Computed values

Within PBE0, Hf on Si's site next to S on O's site in alpha-quartz SiO2 in P3221 (remark: the host may rearrange around Hf_Si–S_O(+2); S_O(+2) may not be converged; the host may rearrange around S_O(+2)) is found to have an E$_b$ (energy cost of separating the pair) for Hf$_{Si}^{0}$ + S$_{O}^{2+}$ -> (Hf$_{Si}$–S$_{O}$)$^{2+}$ of 1.73 eV.
Within DFT-r2SCAN, the vacancy-hafnium pair (Vac$_{Al}$–Hf$_{Al}$) in theta-Al$_2$O$_3$ is found to have an E$_b$ (energy cost of separating the pair) for Hf$_{Al}^{+}$ + Vac$_{Al}^{0}$ -> (Hf$_{Al}$–Vac$_{Al}$)$^{+}$ of 0.53 eV, an E$_b$ (energy cost of separating the pair) for Hf$_{Al}^{+}$ + Vac$_{Al}^{-}$ -> (Hf$_{Al}$–Vac$_{Al}$)$^{0}$ of 0.80 eV and an E$_b$ (energy cost of separating the pair) for Hf$_{Al}^{+}$ + Vac$_{Al}^{2-}$ -> (Hf$_{Al}$–Vac$_{Al}$)$^{-}$ of 1.20 eV.
Within PBE0, the sulfur-silver pair (S$_{O}$–Ag$_{Zn}$) in ZnO is found to have an E$_b$ (energy cost of separating the pair) for Ag$_{Zn}^{0}$ + S$_{O}^{0}$ -> (Ag$_{Zn}$–S$_{O}$)$^{0}$ of 0.61 eV and an E$_b$ (energy cost of separating the pair) for Ag$_{Zn}^{-}$ + S$_{O}^{0}$ -> (Ag$_{Zn}$–S$_{O}$)$^{-}$ of 0.17 eV.
The silicon-sulfur pair (Si$_{Hf}$–S$_{O}$) in monoclinic HfO$_2$ was studied in DFT-r2SCAN (remark: S_O–Si_Hf(+4) has rearranged away from the named sites; a level of S_O–Si_Hf may be missing), where its E$_b$ (energy cost of separating the pair) for S$_{O}^{4+}$ + Si$_{Hf}^{0}$ -> (S$_{O}$–Si$_{Hf}$)$^{4+}$ equals 3.51 eV.
The hydrogen-vacancy pair (H$_{i}$–Vac$_{O}$) in quartz-type GeO$_2$ was studied in DFT-HSE06 (remark: the host may rearrange around H_i(-1)), where its E$_b$ (energy cost of separating the pair) for Vac$_{O}^{0}$ + H$_{i}^{-}$ -> (Vac$_{O}$–H$_{i}$)$^{-}$ equals 0.48 eV.
The vacancy-magnesium pair (Vac$_{In}$–Mg$_{In}$) in bixbyite In$_2$O$_3$ in Ia$\bar{3}$, cubic was studied in DFT-r2SCAN, where its E$_b$ (energy cost of separating the pair) for Mg$_{In}^{-}$ + Vac$_{In}^{0}$ -> (Mg$_{In}$–Vac$_{In}$)$^{-}$ equals 0.37 eV and its E$_b$ (energy cost of separating the pair) for Mg$_{In}^{-}$ + Vac$_{In}^{2-}$ -> (Mg$_{In}$–Vac$_{In}$)$^{3-}$ equals -0.37 eV.
Al on Si's site next to Ti on Hf's site in HfSiO4 in I41/amd was studied in PBE0, where its E$_b$ (energy cost of separating the pair) for Al$_{Si}^{+}$ + Ti$_{Hf}^{+}$ -> (Al$_{Si}$–Ti$_{Hf}$)$^{2+}$ equals 0.35 eV, its E$_b$ (energy cost of separating the pair) for Al$_{Si}^{+}$ + Ti$_{Hf}^{0}$ -> (Al$_{Si}$–Ti$_{Hf}$)$^{+}$ equals 0.35 eV, its E$_b$ (energy cost of separating the pair) for Al$_{Si}^{0}$ + Ti$_{Hf}^{0}$ -> (Al$_{Si}$–Ti$_{Hf}$)$^{0}$ equals 0.25 eV, its E$_b$ (energy cost of separating the pair) for Al$_{Si}^{-}$ + Ti$_{Hf}^{0}$ -> (Al$_{Si}$–Ti$_{Hf}$)$^{-}$ equals 0.19 eV, its E$_b$ (energy cost of separating the pair) for Al$_{Si}^{-}$ + Ti$_{Hf}^{-}$ -> (Al$_{Si}$–Ti$_{Hf}$)$^{2-}$ equals -0.35 eV and its E$_b$ (energy cost of separating the pair) for Al$_{Si}^{-}$ + Ti$_{Hf}^{2-}$ -> (Al$_{Si}$–Ti$_{Hf}$)$^{3-}$ equals -0.76 eV.
Within DFT-HSE06, the vacancy-oxygen pair (Vac$_{Ga}$–O$_{P}$) in GaP (remark: v_Ga can rearrange into a lower defect) is found to have an E$_b$ (energy cost of separating the pair) for O$_{P}^{+}$ + Vac$_{Ga}^{-}$ -> (O$_{P}$–Vac$_{Ga}$)$^{0}$ of 1.88 eV, an E$_b$ (energy cost of separating the pair) for O$_{P}^{+}$ + Vac$_{Ga}^{2-}$ -> (O$_{P}$–Vac$_{Ga}$)$^{-}$ of 2.11 eV and an E$_b$ (energy cost of separating the pair) for O$_{P}^{+}$ + Vac$_{Ga}^{3-}$ -> (O$_{P}$–Vac$_{Ga}$)$^{2-}$ of 2.41 eV.
Within DFT-HSE06, Y on Hf's site next to Y on Zr's site in HfZrO4 in Pc (an ordered alloy) is found to have an E$_b$ (energy cost of separating the pair) for Fermi energy at mid-gap of -0.12 eV, an E$_b$ (energy cost of separating the pair) for Fermi energy at the conduction band edge of -0.12 eV and an E$_b$ (energy cost of separating the pair) for neutral defects of 0.53 eV.
The oxygen-vacancy pair (O$_{i}$–Vac$_{Si}$) in 4H-SiC in P6$_3$mc, hexagonal was studied in DFT-HSE06 (remark: v_Si–O_i(0) can rearrange into a lower defect; v_Si–O_i can rearrange into a lower defect; v_Si can rearrange into a lower defect), where its E$_b$ (energy cost of separating the pair) for Fermi energy at mid-gap equals 3.07 eV and its E$_b$ (energy cost of separating the pair) for neutral defects equals 3.35 eV.
Within DFT-r2SCAN, Al on Zn's site next to interstitial H in zinc-blende ZnS in F-43m is found to have an E$_b$ (energy cost of separating the pair) for Al$_{Zn}^{+}$ + H$_{i}^{+}$ -> (Al$_{Zn}$–H$_{i}$)$^{2+}$ of -0.54 eV and an E$_b$ (energy cost of separating the pair) for Al$_{Zn}^{+}$ + H$_{i}^{-}$ -> (Al$_{Zn}$–H$_{i}$)$^{0}$ of 1.08 eV.
Within DFT-r2SCAN, B on Si's site next to a vacancy of N in Si2N2O in Cmc21 (remark: B_Si–v_N(+2) can rearrange into a lower defect; B_Si–v_N can rearrange into a lower defect; v_N can rearrange into a lower defect) is found to have an E$_b$ (energy cost of separating the pair) for B$_{Si}^{+}$ + Vac$_{N}^{+}$ -> (B$_{Si}$–Vac$_{N}$)$^{2+}$ of 3.12 eV.
Within DFT-HSE06, the fluorine-carbon pair (F$_{i}$–C$_{O}$) in monoclinic ZrO$_2$ (remark: C_O–F_i(+4) can rearrange into a lower defect; C_O–F_i can rearrange into a lower defect; C_O(+6) may not be converged; F_i(+1) can rearrange into a lower defect; F_i can rearrange into a lower defect) is found to have an E$_b$ (energy cost of separating the pair) for Fermi level at the host's own trapped hole's level of -1.87 eV.
Within DFT-r2SCAN, the vacancy-silicon pair (Vac$_{Ga}$–Si$_{Ga}$) in GaAs (remark: v_Ga can rearrange into a lower defect) is found to have an E$_b$ (energy cost of separating the pair) for Si$_{Ga}^{+}$ + Vac$_{Ga}^{-}$ -> (Si$_{Ga}$–Vac$_{Ga}$)$^{0}$ of 0.44 eV, an E$_b$ (energy cost of separating the pair) for Si$_{Ga}^{+}$ + Vac$_{Ga}^{2-}$ -> (Si$_{Ga}$–Vac$_{Ga}$)$^{-}$ of 0.69 eV and an E$_b$ (energy cost of separating the pair) for Si$_{Ga}^{+}$ + Vac$_{Ga}^{3-}$ -> (Si$_{Ga}$–Vac$_{Ga}$)$^{2-}$ of 0.88 eV.
The nitrogen-scandium pair (N$_{i}$–Sc$_{Ga}$) in GaN was studied in DFT-r2SCAN, where its E$_b$ (energy cost of separating the pair) for Sc$_{Ga}^{0}$ + N$_{i}^{2+}$ -> (Sc$_{Ga}$–N$_{i}$)$^{2+}$ equals 0.31 eV, its E$_b$ (energy cost of separating the pair) for Sc$_{Ga}^{0}$ + N$_{i}^{+}$ -> (Sc$_{Ga}$–N$_{i}$)$^{+}$ equals 0.18 eV, its E$_b$ (energy cost of separating the pair) for Sc$_{Ga}^{0}$ + N$_{i}^{0}$ -> (Sc$_{Ga}$–N$_{i}$)$^{0}$ equals 0.79 eV and its E$_b$ (energy cost of separating the pair) for Sc$_{Ga}^{0}$ + N$_{i}^{-}$ -> (Sc$_{Ga}$–N$_{i}$)$^{-}$ equals 1.00 eV.
Within DFT-HSE06, the indium-arsenic pair (In$_{Ge}$–As$_{Ge}$) in Ge is found to have an E$_b$ (energy cost of separating the pair) for As$_{Ge}^{+}$ + In$_{Ge}^{-}$ -> (As$_{Ge}$–In$_{Ge}$)$^{0}$ of 0.62 eV.